Computed values

According to PBEsol on HSE06 geometries, vanadium (V, which isn't a vacancy) on C's site in C [Fd-3m] (charge -1, spin 1, about Td symmetry, nucleus: V with 12 C at 1.82 to 2.57 Å, part of the defect and with the most spin) (remark: not checked against measurements) has a quadrupole coupling constant e²qQ/h for ⁵¹V of 0.00 MHz.
According to PBEsol on HSE06 geometries, substitutional vanadium on the B site in cubic BN [F-43m] (charge -1, spin 3/2, about C3v symmetry, nucleus: V with 4 N at 1.85 to 1.86 Å, part of the defect and with the most spin) (remark: not checked against measurements) has a quadrupole coupling constant e²qQ/h for ⁵¹V of 7.14 MHz.
According to r2SCAN on HSE06 geometries, substitutional vanadium on the Si site in orthorhombic Si<sub>2</sub>N<sub>2</sub>O [Cmc2<sub>1</sub>] (charge -1, spin 1, about C1 symmetry, nucleus: V with 1 O at 1.81 Å and 3 N at 1.92 to 1.95 Å, part of the defect and with the most spin) (remark: not checked against measurements) has a quadrupole coupling constant e²qQ/h for ⁵¹V of 1.34 MHz.